Simulation summary

silanol-terminated SiO₂ (α-cristobalite, (101) face) with 4.9 single ≡Si–OH sites per nm², V atom (in Cl2H2NV; bonded to N and 2 Cl, and to O of the surface) of the adsorbed product of the step O-VCl3* + NH3 → O-VCl2(NH2)* + HCl (earlier: VCl4 binds at O-H and loses Cl as HCl), adsorbed at an areal density of 0.61/nm² by PBEsol ΔSCF on r2SCAN+rVV10 geometries (remark: not checked against measurements; the product may have lower forms; less sure, as electrons probably drifted into a level that the hole pulls down; about the mean of a spin-split line; less sure for a transition metal in a compound) → V 2p3/2 CLS (ref. V bonded to O and 3 Cl in VOCl₃ gas) -2.20 eV